With MS-PBEl, we obtain for Ba2BiSb3S8 (Cm) (remark: doubtful: it includes the strain energy of another functional's geometry) a formation energy from the elements of -0.76 eV per atom.

Calculations on C12H16Cl2CuN4O2 (P-1) with r2SCAN yield a total magnetic moment per atom of 0.03 μB per atom.

With PBEsol, we obtain for Np2S5 (P4_2/nmc) a ρ_calc of 8.364 g/cm^3, an average nearest-neighbor distance of 2.565 Å, a unit-cell parameter a of 5.067 Å, a unit-cell parameter c of 9.813 Å and an avg. 1NN shell distance (S site) of 2.720 Å.

With PET-OMat-S (machine-learned potential), we obtain for CoPdSn2 (P-3m1) a VRH shear modulus G of 42.21 GPa, a Young's modulus (Voigt–Reuss–Hill average) of 112.2 GPa, an elastic constant C11 of 144.5 GPa, an elastic constant C12 of 98.77 GPa, an elastic constant C13 of 78.08 GPa and an elastic constant C33 of 183.7 GPa.

Calculations on an ultrathin sheet of NpSO5 (in-plane εxx = εyy = +2.4%) with HSE06 yield a total magnetic moment per atom of 0.14 μB per atom.

With MACE-MPA-0 (machine-learned potential), we obtain for KVSe2 (P63/mmc) a bulk elastic modulus of 43 GPa.

With HSE06, we obtain for ordered Ba1.5Sr0.5SnO4 (Amm2) a calculated electronic band gap of 4.47 eV.

With PET-OMat-S (machine-learned potential), we obtain for IrGa2Al6 (P-62m) an elastic constant C44 of 21.69 GPa, a Poisson's ratio (Hill) of 0.340, a longitudinal sound velocity vl (polycrystalline) of 4.803 km/s, a polycrystalline shear wave velocity of 2.363 km/s and a Debye characteristic temperature from elastic data of 308.3 K.

With r2SCAN+rVV10, we obtain for SrCoF6 (R-3m) a maximum local spin moment of 3.471 Bohr magnetons.

Calculations on IrCo5Al6 (Cmmm) with SevenNet-l3i5 (machine-learned potential) yield a formation energy from the elements of -0.70 eV per atom.

With PBEsol, we obtain for Pb4ZnS5 (I4) a lowest optical phonon frequency at Γ (imaginary shown as negative) of -31.09 cm^-1.

With PET-OMat-S (machine-learned potential), we obtain for MnCo2Ga3 (P4/mmm) a formation energy from the elements of -0.22 eV per atom.